Computed values

crystal & symmetry & system & theory & result \\
\hline
tetragonal Pb$_3$SnS$_4$ & #123 & biaxial ε$_∥$ = +1.6%, (110) plane & PET-OMat-S (machine-learned potential) & elastic strain energy 5.275 meV/atom; mean in-plane stress σ$_∥$ (positive = tensile) 1.906 GPa \\
Zn2STe & R3m & +2.25% uniaxial strain along [0001] & DFT (PBEsol) & elastic strain energy 3.518 meV/atom; uniaxial normal stress (compression negative) 2.023 GPa \\